Computed values

Calculations on ZrMoW4 (space group F-43m) with PET-OMAD-S (machine-learned potential) yield an energy of formation of 0.10 eV per atom.
Calculations on Li2AlGaSe4 (space group I-4, No. 82) with DFT (PBEsol) yield an energy of formation of -0.97 eV per atom.
Calculations on HfPbO4 (space group Cmmm) with DFT (PBEsol) yield an elastic Debye temperature of 394.8 K.
With r2SCAN meta-GGA, we obtain for ZnHOF (space group R3m, No. 160) (started as Cm) a static permittivity of 6.9.
Calculations on RuPtAl2 (space group P4/mmm, No. 123) with RPA@r²SCAN yield an energy of mixing from RuAl and PtAl in the Pm-3m structure of -173.8 meV/atom.
Calculations on NaLi2BiBr6 (space group R-3) (+2.25% biaxial strain in the (0001) plane, other dimensions held) with HISS+SOC yield a computed smallest direct gap of 3.588 eV.
Calculations on AgTeF6 (space group Fm-3m, No. 225) (+2.4% biaxial strain in the (111) plane, other dimensions held) with r2SCAN meta-GGA (remark: without LO-TO splitting) yield a top optical phonon of 447 cm⁻¹.
Calculations on Fr2TlScCl6 (space group Fm-3m, No. 225) with PBEsol+SOC yield a lowest optical phonon at the zone centre (negative if imaginary) of -29.67 cm⁻¹.
With DFT (PBEsol), we obtain for GaAlS2Se (space group Cm, No. 8) a static permittivity of 9.5.
Calculations on IrNiSn4 (space group P4/mmm, No. 123) (on the lattice of CoNiSn4) with HSE06 hybrid DFT yield a computed band gap of 0.00 eV.
Calculations on WCuAl (space group P4/nmm, No. 129) with r2SCAN meta-GGA yield a volume of 14.2 Å³ per atom.
With PET-MAD-S 1.6 (machine-learned potential), we obtain for Ba6Sr2MgCa3 (space group Imm2, No. 44) (+0.75% uniaxial strain along [100]) a volume of 52.7 Å³ per atom.
Calculations on tricalcium tungstate (space group P21/c, No. 14) (+2.4% biaxial strain in the (100) plane) with TASK yield a computed smallest direct gap of 4.458 eV.
With DFT (PBEsol), we obtain for SrCaHgF6 (space group Imm2) a mean electron mass of 0.68 electron masses.
With HSE06+BSE, we obtain for MnSnF6 (space group R-3, No. 148) (remark: not the ground state) a binding energy of the lowest direct exciton of 1.252 eV.
With PET-MAD-S 1.6 (machine-learned potential), we obtain for CdSiPAs (space group I212121) a mean lattice thermal conductivity at 300 K of 8.565 W/(m K) and a mean lattice thermal conductivity at 300 K with a single isotope of each element of 8.718 W/(m K).